Computed values

crystal; symmetry; system; functional; remark; result
Mo(110)-(2×1) with 0.5 ML of O in threefold hollow sites; -; "N atom (in C9H24N3Zr; bonded to 2 C and Zr; one of 2 alike) of reacted Zr(NEtMe)4 (split into C9H24N3Zr (on Mo and O) and C3H8N (on Mo)), θ = 0.55 nm⁻²"; RPBE ΔSCF on r2SCAN+rVV10 geometries; "not checked against measurements; other products may be lower"; core-level N 1s binding-energy shift (relative to N bonded to 2 C and Zr in gaseous Zr(NEtMe)4, after adding the adsorbate-free surface's work function) -0.08 eV
elementary step Al(C2H5)Cl2* → AlCl2* + C2H5* on RuAl(110) with mixed Al/Ru termination; -; -; r2SCAN+rVV10//rev-vdW-DF2; "this method puts whole depositions too far uphill; the slab's lower magnetic state isn't used"; ΔE of reaction with adsorbates at infinite separation -0.04 eV
NbSi2; P6222; Rh migration by the vacancy mechanism, on Nb's site, paired with a vacancy of Nb; optB86b-vdW on r2SCAN geometries; not checked against measurements; impurity–vacancy binding energy (positive if attractive) 0.31 eV
amorphous In-Ga-Zn oxide (In:Ga:Zn = 2:3:1); -; "Ga atom (bonded to 5 O; 3.91 Å from the defect) at an O vacancy with one H 2.0 Å away (charge -1; as H on metal; the missing O was bonded to 1 In and 2 Ga; the metals nearest to the vacant site are In at 1.5 Å, Ga at 2.0 Å, Ga at 2.6 Å, Zn at 3.3 Å and Ga at 3.4 Å)"; LAK on r2SCAN geometries; "such values missed their lab check; a learned potential made the glass; it may ionize in a larger cell; metals trap two of the electrons, and in HSE06 such forms are almost never as stable as charge +1"; NQCC C_Q for Ga-71 17.3 MHz
isolated Os atom on pristine W₂N(001) (tetragonal, prototype β-Mo₂N); -; -; r2SCAN+rVV10; "this method missed its lab check on barriers; the adatom is metastable, as it's lower once it enters or rearranges the surface; the slab's magnetism may be an artefact; the surface is metastable, as it has a lower form"; lowest hopping diffusion barrier 1.429 eV
amorphous Al2O3 on amorphous In3GaZn2O8; -; "Al atom (bonded to 4 O at 1.73 to 1.85 Å; 2.5 Å from the defect's centre; 5.1 Å into the amorphous Al2O3 from the interface) at an O vacancy with added F (charge +1; 5.1 Å into the amorphous Al2O3 from the interface) in a stack"; r2SCAN ΔSCF on HSE06 geometries; "atoms' shifts narrowly missed their lab check; one small model of the interface; the frozen core made Al's shifts 12% off in test molecules"; Al 2p binding energy shift relative to the average inside the defect-free amorphous Al₂O₃ 0.49 eV
zinc-blende InP; -; interstitial nitrogen diffusion, path: the lowest for long-range travel, charge +1; PBEsol; a change of spin could lower the barrier; E_mig 1.02 eV
dissociation of adsorbed Al(CH₃)₂Cl into adsorbed Al(CH₃)₂ and Cl on the Ta-covered, Al-terminated Al₃Ta(110) surface (17.9 Ta nm⁻²); -; cell cross-section 1.4 nm^2; rev-vdW-DF2; "this method missed its lab check on clean surfaces' barriers; no saddle was found on the path"; maximum energy along the proposed reaction path, relative to the gas-phase reactant -3.29 eV
bilayer of a-HfO₂ on top of a-InGaZnO₄; -; "O atom (bonded to 2 Zn at 1.87 to 2.12 Å, 1 Ga at 1.90 Å and 1 In at 2.29 Å; 4.5 Å from the defect's centre; 1.4 Å into the amorphous InGaZnO4 from the interface) at an O vacancy (charge +2; 2.4 Å into the amorphous InGaZnO4 from the interface) in a stack"; r2SCAN ΔSCF on HSE06 geometries; "atoms' shifts narrowly missed their lab check; one small model of the interface; includes a wider rearrangement of the stack; atoms move off their sites"; EB(O 1s, with defect) − EB(O 1s, same atom without defect) 0.81 eV
clean (101) facet of anatase-phase TiO₂; -; ordered monolayer of the carboxylic acid C8H8O2 (R-COOH → RCOO* + H*, R = benzyl, H* on a surface anion); r2SCAN+rVV10 on rev-vdW-DF2 geometries; this kind of calculation missed its lab check; grafting density giving the lowest per-molecule energy (of 2.58, 3.45 and 5.17) 2.58 molecules/nm²
aqueous cleavage of the Si-P bond of Si(OH)3-PH2 (a cluster model of phosphorus-doped silicon) by F⁻; -; with 3 extra explicit water molecules and 1 M etchant, via an associative route; r2SCAN-D4/SMD//B3LYP-D4; this method missed its lab check; "Gibbs energy of activation at 25 °C taken as the largest increase from the reactants or any preceding minimum 32.9 kJ mol⁻¹; common logarithm of the transition-state theory (TST) rate per bond per second in 1 molar etchant at 25 °C 7.0"
orthorhombic antipolar ZrO₂ (space group No. 61, Pbca) containing magnesium on 6.25% of its cation sites and charge-balancing oxygen vacancies on 3.12% of its O sites; -; epitaxial constraint: polar phase (111), biaxial strain +2%, orientation of lowest energy for this phase, 1 SQS, Zr₃₀Mg₂O₆₂; HSE06 on r2SCAN+rVV10 geometries; not checked against measurements; energy relative to the monoclinic film 19.7 meV per formula unit
reaction Me-amd* → CH3CNCH3* + CH3N* on Al/Cu-terminated η2-CuAl(001) (axes b < c < a); -; Me-amd: N,N'-dimethylacetamidinate; rev-vdW-DF2; a much lower path may exist; "r(N···C) of the scissile bond in the transition structure 2.02 angstrom; magnitude of the TS imaginary frequency with the slab atoms held fixed 264 cm^-1; total net Bader charge of the adsorbed species in the TS geometry -1.98 e; zero-point energy correction to the forward activation energy -0.12 eV"
sinoite (Si₂N₂O); -; chromium substitutional on silicon, charge +1, spin 1/2, about C1 symmetry, nucleus: Si with 1 O at 1.61 Å and 3 N at 1.71 to 1.75 Å, 3.12 Å from the atom with the most spin; HSE06; the isotropic part lacks core polarization; "eigenvalue of A(²⁹Si) closest to zero -19.2 MHz; middle principal silicon-29 HFC value by magnitude -19.6 MHz; ²⁹Si A-tensor eigenvalue of greatest magnitude -24.5 MHz"
monoclinic ZrO₂, space group P21/c; -; epitaxial constraint: polar phase (101), biaxial strain -2%, orientation chosen by lowest energy for this phase; r²SCAN; "not checked against measurements; the monoclinic phase is strongly distorted"; total energy difference with respect to the Pca2_1 ferroelectric film 13.2 meV per formula unit
Zn₂SnO₄ (P₄₁₂₂) with substitutional W_Zn on 3.12% of Zn sites, 7.7×10²⁰ /cm³; -; periodic neutral impurity centers of point group 2, first coordination shell of 6 O, pristine r2SCAN lattice vectors, non-SOC calculation; TASK on r2SCAN geometries; not checked against measurements; "M_tot per dopant 3.03 μ_B; local magnetic moment of W 2.39 μ_B; contribution of W's neighbours to the magnetic moment 0.01 μ_B"
amorphous indium gallium zinc oxide with an atomic ratio of In:Ga:Zn = 1:3:6; -; "Zn atom (with a share of the trapped electrons; neighbours O at 1.94, 2.00 and 2.03 Å; nearest metal Zn at 2.45 Å; 1.77 Å from the defect) at an O vacancy (charge 0; the missing O was bonded to 4 Zn; nearest metals Zn at 1.6 Å, Zn at 1.8 Å, Zn at 1.8 Å, Zn at 2.9 Å and Zn at 3.1 Å)"; LAK ΔSCF on r2SCAN geometries; "not checked against measurements; a learned potential made the glass"; ΔBE(Zn 2p) relative to the Zn mean in the defect-free film -0.28 eV
the aqueous cleavage of the Ge-Si bond of Ge(OH)-Si at a corner of a ten-atom cage cut from silicon and capped with H, as on a (111) face, with Si elsewhere (a cluster model of SiGe) by HF; -; 3 further explicit waters, etchant at 1 mol/L, an alternative to the lowest path found, direct path with no adduct; PBE0-D3(BJ)/SMD//B3LYP-D4; "this method missed its lab check; rough, as a constrained structure stands in for a saddle; ωB97M-V's barriers for Ge and SiGe are far above those from measured etch rates"; Gibbs energy of activation at 25 °C taken as the largest increase from the reactants or any preceding minimum 155.5 kJ mol⁻¹
the reaction Ir(hfac)(CO)2(g) + 1/4 CH3OH(g) → Ir(s) + Hhfac(g) + 9/4 CO(g); -; Hhfac: hexafluoroacetylacetone (enol), hfac: hexafluoroacetylacetonate; ωB97M-V with measured sublimation enthalpies; this method missed its lab check; ΔHr at 298 K 0.71 eV
AlH3(N(CH3)3) adsorbed on Al/Ni-terminated NiAl(110) precovered with 2.4 dmap per nm²; -; 1.64 nm² cell, dmap: 1-dimethylamino-2-propoxide; r2SCAN+rVV10//rev-vdW-DF2; "the same calculation in rev-vdW-DF2 missed its lab check on clean surfaces; the layer has a lower arrangement that the search missed"; adsorption energy (negative values indicate binding) -2.09 eV
Ge(110)-H surface (one H on each top Ge atom) at an adsorbed HCl coverage of 0.7 per nm²; -; 1.36 nm^2 surface supercell; r2SCAN+rVV10; a rebuilt layer, which a real surface needn't reach; number of back bonds broken in the simulation cell 1
α-cristobalite SiO₂(101) with a single-silanol density of 4.9 nm⁻²; -; "band of the rock of CH3 bonded to Si (mixed with the antisymmetric Si-C stretch of CH3 bonded to Si; the 2nd highest in wavenumber of 3 such; 2 modes per cell) at the reacting site before the step O-SiMe3* + SiH2Cl2 → O-SiH2Cl* + SiMe3Cl (earlier: SiMe3(NMe2) binds at O-H and loses NMe2 as HNMe2), supercell cross-section 1.6 nm²"; PBEsol; such values missed their lab check in r2SCAN+rVV10; mean harmonic wavenumber weighted by IR intensity 739 cm^-1
β-Si₃N₄; -; technetium substitutional on silicon, charge +2, spin 1/2, about Cs symmetry, nucleus: N with 2 Si at 1.78 to 1.81 Å and 1 Tc at 1.82 Å, 1.82 Å from the atom with the most spin, mean of 2 alike; HSE06; -; p-orbital spin population in the atom's PAW sphere -0.010 electrons
Si-O bond breaking in Si(CH₂Cl)(CH₃)₂-OSiH₃ by water attack in aqueous solution, as a cluster model of a silylated oxide or low-k film; -; associative route in pure H₂O, 3 explicit waters in addition to the reactants; r2SCAN-D4/SMD//B3LYP-D4; "this method missed its lab check; the change with temperature is unreliable"; "base-10 logarithm of the per-bond Eyring rate (s⁻¹) in neat water at 80 °C -6.6; base-10 logarithm of the per-bond Eyring rate (s⁻¹) in neat water at 160 °C -4.5"